{"formula": "BiY4S2 (130)", "sg": "Cmcm, #63", "xc": "r²SCAN", "surface energy per unit area [J/m²]": 0.76}
{"formula": "trisodium orthovanadate (Na3VO4)", "sg": "Pmn21, #31", "case": "(010) facet", "xc": "r²SCAN", "surface energy per unit area [J/m²]": 0.42}
{"formula": "AlRu2Sc (210)", "sg": "Fm-3m, #225", "xc": "r²SCAN", "surface energy per unit area [J/m²]": 2.08}
{"formula": "ordered In0.75Ga0.25Bi (311)", "sg": "P-43m, #215", "xc": "r2SCAN+rVV10", "surface energy per unit area [J/m²]": 0.49}
{"formula": "Ti7Ni6", "sg": "R-3m", "case": "(0001) surface", "xc": "r²SCAN", "surface energy per unit area [J/m²]": 2.15}
{"formula": "dilithium cuprate (Li2CuO2)", "sg": "Immm, #71", "case": "(011) facet", "xc": "r²SCAN", "surface energy per unit area [J/m²]": 0.63}
{"formula": "AlFe2Er (10-10)", "sg": "P63/mmc, #194", "xc": "r²SCAN", "surface energy per unit area [J/m²]": 1.67}
{"formula": "Hg2AgBS4 (110)", "sg": "Pmn21, #31", "xc": "r2SCAN+rVV10", "surface energy per unit area [J/m²]": 0.35}